Simulation summary

| Crystal | Case | Theory | Remark | Result |
|---|---|---|---|---|
| dissociation of adsorbed SiCH3 into adsorbed CH3 and Si on C-precovered Mo(110) (12.5 C atoms per nm²) | 1.12 nm² surface supercell | rev-vdW-DF2 | not checked against measurements; the surface itself rearranges; the layer rearranges into a lower form than its reference; an adsorbed state may be short-lived; the layer has a lower arrangement that the search missed; may include a further rebuilding of the surface | surface reaction energy ΔE, each adsorbate in its own cell -0.50 eV |
| clean (110) surface of tungsten | reaction HfCp(OMe)3 → C8H13HfO3* + H* (by C-H scission; HfCp(OMe)3 = (cyclopentadienyl)trimethoxohafnium) at a full inhibitor layer of acetic acid (bound by AcOH → C2H3O2* + ½ H2; 7.4 per nm²), less one molecule per cell,, 1.48 nm² surface unit cell | r²SCAN+rVV10 | not checked against measurements; other bonds change too | ΔE, separated reactants → adsorbed products -0.48 eV |
| cyclo[C(CCH)CCHCHCH]_ad + O_ad → cyclo[C(CCH)CCCHCH]_ad + OH_ad on the (211) surface of Ir | - | RPBE//rev-vdW-DF2 | not checked against measurements | surface reaction energy ΔE, each adsorbate in its own cell 0.24 eV |
| surface reaction SiHN(CH3)2(ad) → N(CH3)2(ad) + SiH(ad) on Si-terminated TiSi2(021) (C49 phase, axis order a < c < b) | - | optB88-vdW//rev-vdW-DF2 | not checked against measurements | surface reaction energy ΔE, each adsorbate in its own cell -0.40 eV |
| CF3C(O)CC(O)O* dissociation to CF3C(O)CCO* + O* at the (111) surface of copper | - | optB88-vdW//rev-vdW-DF2 | not checked against measurements | surface reaction energy ΔE, each adsorbate in its own cell 0.17 eV |
| the reaction CH3C(CH2)CH3* → CH3C(CH)CH3* + H* on Ru(0001) | - | r²SCAN+rVV10//rev-vdW-DF2 | not checked against measurements | surface reaction energy ΔE, each adsorbate in its own cell -0.40 eV |
| dissociation of adsorbed C2H2 into 2 adsorbed CH on Rh(111) at a C precoverage of 4.0 nm⁻² | 1.01 nm² surface supercell | rev-vdW-DF2 | not checked against measurements | surface reaction energy ΔE, each adsorbate in its own cell -0.19 eV |
| amorphous SiO2 film surface with an areal OH density of 4.1/nm² | reaction [CHO2]* + HfCp(NMe2)3 → NMe2* + [CHO2]Hf(C5H5)(NMe2)2 (HfCp(NMe2)3 = (cyclopentadienyl)tris(dimethylamido)hafnium) at a full inhibitor layer of HCOOH (bound by HCOOH + OH* → CHO2* + H2O; 4.1 per nm²), less one molecule per cell,, 1.45 nm² surface unit cell | optB88-vdW//r²SCAN+rVV10 | not checked against measurements; one patch of a glass that a learned potential made; the separated products may be too high; the slab has a lower form | E(separated products) − E(separated reactants) -0.77 eV |
| the reaction Ni(CH3N(CH2)CH2CH2N(CH3)CH3)* → Ni* + CH3N(CH2)CH2CH2N(CH3)CH3* on Ni/Si-terminated NiSi(111) | - | rev-vdW-DF2 | this method puts whole depositions too far uphill | surface reaction energy ΔE, each adsorbate in its own cell 0.40 eV |
| reaction cyclo[CH2CH2CH2CH2CH]* → cyclo[CH2CH2CH2CHCH]* + H* on Si-terminated hexagonal MoSi2(10-11) | - | optB88-vdW//rev-vdW-DF2 | not checked against measurements | surface reaction energy ΔE, each adsorbate in its own cell -0.19 eV |
| SiHCl3* → SiCl3* + H* step on the Ni-terminated δ-Ni2Si(100) slab (axes b < a < c) | - | RPBE//rev-vdW-DF2 | not checked against measurements | surface reaction energy ΔE, each adsorbate in its own cell -0.23 eV |
| reaction Al(N(CH3)2)(acac)* → Al(N(CH3)2)* + acac* on Al-terminated RuAl(100) | acac: acetylacetonate | RPBE//rev-vdW-DF2 | this method puts whole depositions too far uphill | surface reaction energy ΔE, each adsorbate in its own cell 1.19 eV |